reaction 3 Ir(C2H4)2Cp(g) + 5/3 Si3H8(g) → Ir3Si5(s) + 3 CpH(g) + 6 C2H4(g) + 31/6 H2(g) / ωB97M(2) with measured sublimation enthalpies and rev-vdW-DF2's formation energy of the solid (remark: the same calculation in ωB97M-V missed its lab check) / enthalpy of reaction at 298 K: -3.64 eV
H-passivated Si(001)-(2×1) with +3.0% biaxial in-plane strain, neutral C atom on Si's site, 2.51 nm² supercell / RPBE//r2SCAN+rVV10 (remark: r2SCAN+rVV10 missed its lab check) / E_seg, 9th → 1st (outermost) layer (negative if favorable): -1.11 eV / segregation energy from layer 9 to layer 2, negative if favorable: -0.43 eV / energy change on moving the atom from the ninth to the third layer, between dimer rows: 0.49 eV / segregation energy from the ninth to the third atomic layer (under a dimer row), negative if favourable: -0.62 eV / E(layer 4, between dimer rows) − E(layer 9): 0.29 eV / segregation energy from the ninth to the fourth atomic layer (under a dimer row), negative if favourable: -0.43 eV
amorphous InGaZnO₄ with 6.9 OH/nm², reaction O-SnMe3* + H2O → O-SnMe2(OH)* + CH4 (co-reactant's ligand exchange; following O-H* + SnMe4 → O-SnMe3* + CH4; the grafted Sn is bonded to one O of the surface), 1.16 nm² supercell / r2SCAN+rVV10 (remark: one patch of a glass that a learned potential made) / QTAIM (Bader) charge of the reacting Sn atom at the transition state: 1.95 e / QTAIM (Bader) charge of the reacting C atom at the transition state: -0.45 e / QTAIM (Bader) charge of the reacting O atom at the transition state: -1.27 e / QTAIM (Bader) charge of the reacting H atom at the transition state: 0.49 e
clean (101̄0)-oriented AlN surface, Cl atom (bonded to Si, and to Al of the surface; one of 2 alike) of intact adsorbed SiH2Cl2, adsorbate coverage of 1.08 per nm² / r2SCAN ΔSCF on r2SCAN+rVV10 geometries (remark: not checked against measurements; at best metastable, as a reacted form is lower) / chemical shift ΔE_b of the chlorine 2p3/2 binding energy relative to chlorine bonded to silicon in SiH₂Cl₂ vapour: 0.05 eV / initial-state contribution to the Cl 2p3/2 core-level shift relative to Cl bonded to Si in gas-phase SiH₂Cl₂: 1.63 eV / screening term in ΔE_B(Cl 2p3/2) relative to Si-bound Cl in SiH₂Cl₂(g): -1.58 eV
the gas-phase dissociative ionization e⁻ + ZrCl3(OPh) → ZrCl3 + OPh⁺ + 2 e⁻ / r2SCAN-D4//ωB97X-D3(BJ) (remark: not checked against measurements) / thermodynamic threshold energy at 0 K: 12.86 eV
a stack of HfO2 on In-terminated InAs(001), interface 2, the lower cation-terminated (001) face of InAs against HfO2 / HSE06 (remark: one small model of the interface; this method missed its lab check) / VBO (VBM of InAs minus VBM of amorphous HfO₂): 2.16 eV / CBO, CBM of a-HfO₂ minus CBM of InAs: 3.15 eV
α-quartz SiO₂, Naᵢ-Ge_Si, charge +1, atom: O with 1 Si at 1.64 Å, 1 Ge at 1.76 Å and 1 Na at 2.39 Å, 1.8 Å from the defect / PBEsol ΔSCF on r2SCAN geometries (remark: such values missed their lab check) / O 1s core-electron binding energy shift (ΔCEBE) relative to the pristine lattice: 0.99 eV
InAs, Li_In defect / r2SCAN+rVV10 / d_NN(Li–As) at q = -2: 2.45 Å / Li displacement from the ideal lattice site, charge state -2: 0.15 Å
aqueous species Sn(C₂H₃N₃)(OH)(H₂O)₂⁺, distorted seesaw, singlet, ligand bound by 1 ring N, protonated at ring N; ligand, in any protonation state: 1,2,4-triazole / B3LYP-D4/C-PCM with no outer waters / harmonic wavenumber of the highest-frequency mode: 3820 cm-1
Ti(cyclo[CCHCHCHCHCH]) adsorbed on Al-terminated γ-TiAl(110) / rev-vdW-DF2 / net adsorbate charge (Bader partitioning of the electron density): -0.30 e / work function change upon adsorption at one adsorbate per 1.37 nm²: -0.29 eV / highest unscaled harmonic adsorbate frequency ω_max: 3112 cm-1
CoSi (#198), slip by [010] on (001), glide plane in the 1.28 Å interlayer gap / RPBE on r2SCAN geometries (remark: not checked against measurements) / unstable SFE with out-of-plane relaxation only: 1565 mJ/m²
bond cleavage in MoO₂* forming MoO* + O* on Si-terminated tetragonal MoSi₂(112) after preadsorption of 12.1 O atoms nm⁻², supercell area of 1.24 nm² / rev-vdW-DF2 (remark: the layer has a lower arrangement that the search missed; the surface itself rearranges; the layer rearranges into a higher form than its reference, and a lower one may exist; may include a further rebuilding of the surface) / transition-state Mo–O bond length for the bond being broken: 2.94 Å / rigid-slab imaginary frequency at the first-order saddle point, given as a positive number: 87 cm-1 / net charge on the adsorbate at the saddle point (Bader partitioning): -1.96 e / zero-point vibrational energy correction to the forward reaction barrier: -0.02 eV
amorphous Al₂O₃ with 7.2 OH/nm², phenylphosphonic acid adsorbed, 1.11 nm² supercell, gas pressure 10 Pa / transition-state theory on rev-vdW-DF2//r2SCAN+rVV10 (remark: not checked against measurements; includes a surface proton's move; one patch of a glass that a learned potential made; the slab has a lower form) / log10 of the equilibrium site occupancy (fraction of sites) by the intact molecule at 250 °C, neglecting reactions: 0.0
C (#227), Rh_C defect, chemical potentials referenced to the elemental phases / rev-vdW-DF2 with HSE06 band edges (remark: not converged with the cell's size; not checked against measurements) / formation energy for E_F in the middle of the band gap: 9.90 eV / stable charge state q at midgap E_F: 1 e
second transition state in the aqueous cleavage of the Si-O bond of Si(NH2)(OH)2-OSiH3 (a cluster model of silicon oxynitride) by HF, 3 further explicit waters, etchant at 1 mol/L, associative path; at this point: Si-O forms / B3LYP-D4/C-PCM / Si–O(leaving group) distance: 1.713 Å / unsigned wavenumber of the imaginary mode: 55 cm-1 / Si-O distance (forming bond): 3.065 Å / angle θ between the incipient bond and the bond to the leaving group (LG): 81 °
gas-phase reaction Si(nBu)Cl3 → SiHCl3 + C4H8, C4H8: 1-butene / transition-state theory on PBE0-D3(BJ) (remark: not checked against measurements) / log10(k∞/s⁻¹) at 200 °C: -21.1 / log10(k∞/s⁻¹) at 300 °C: -15.1 / log10(k∞/s⁻¹) at 400 °C: -10.8
pre-reactive complex for the protonolysis reaction TaBr₅ + N₂H₄ → Ta(NH₂NH)Br₄ + HBr in the gas phase, S = 0 / PBE0-D3(BJ)//ωB97X-D3(BJ) (remark: not checked against measurements) / ΔH_298 with respect to the isolated reactants: -122.0 kJ/mol
CaSi (#63), Nᵢ defect / LAK + defect scattering theory (remark: not checked against measurements) / orientationally averaged specific residual resistivity (dilute limit): 47.6 μΩ cm per at.%
the intrinsic stacking fault on (111) in a random fcc Cu0.75Zn0.25 alloy, without segregation / r2SCAN (remark: rough) / fault-normal dilatation: 0.01 Å
atomic H adsorbed on Al-terminated RuAl(100) precovered with 7.4 Al per nm², supercell area of 1.07 nm² / RPBE//rev-vdW-DF2 (remark: the same calculation in rev-vdW-DF2 missed its lab check on clean surfaces) / energy of formation from H₂(g): 0.17 eV / E_ads − E_ads(clean surface), positive if weaker: 0.34 eV
ordered Hf₀.₅Zr₀.₅O₂ (#7), Fe_Hf defect, polar orthorhombic phase, Hf and Zr in alternate (001) planes, charge -1, spin 5/2, about C1 symmetry, nucleus: Zr with 7 O at 2.02 to 2.29 Å, 3.59 Å from the atom with the most spin / DD-PBE0 on HSE06 geometries (remark: hardly checked against measurements for such a metal; the isotropic part is numerically unsure by about 3 MHz; the isotropic part lacks core polarization) / ⁹¹Zr isotropic hyperfine coupling constant: -1.47 MHz
slab model of the orthorhombic Pca21 ZrO₂ (011) surface (free-standing, 8 cation layers), P along c, adsorption of 1 OH⁻ on the P+ surface and 1 H⁺ on the P− surface per 38 Å² / one-shot HSE06 on r2SCAN+rVV10 orbitals and geometries (remark: not checked against measurements; sensitive to the arrangement of H; the k-mesh can miss a band edge) / χ (bulk CBM, P⁺ surface): 2.40 eV / electron affinity of the P− face measured from the bulk E_C: 1.26 eV
amorphous HfO₂ with 6.7 OH groups/nm², Xe atom (no bond to the surface) of reacted XeF2 (split into Xe (with no bond to the surface) and 2 × F (on Hf)), adsorbate coverage of 0.84 per nm² / r2SCAN ΔSCF on r2SCAN+rVV10 geometries (remark: its lab check passed, but had no case like this; one small patch, and a learned potential made the glass; other products may be lower) / Xe 3d5/2 binding energy (referenced to the vacuum level of the adsorbate-free surface, calibrated to one measured line): 674.63 eV
amorphous In-Ga-Zn oxide (In:Ga:Zn = 2:1:2), Zn atom (bonded to 3 O; to 4 O without the defect; 1.51 Å from the defect) at an O vacancy (charge 0; the missing O was bonded to 1 In and 3 Zn; nearest metals Zn at 1.5 Å, Zn at 1.6 Å, In at 2.0 Å, Zn at 3.1 Å and Ga at 3.6 Å) / r2SCAN (remark: not checked against measurements; a learned potential made the glass; with the core hole its sign may differ) / Zn 1s XPS binding energy shift (initial-state approximation) referenced to the mean of all Zn sites in the defect-free film: 0.78 eV / initial-state chemical shift of the Zn 1s XPS binding energy from the same atom's defect-free value: 0.80 eV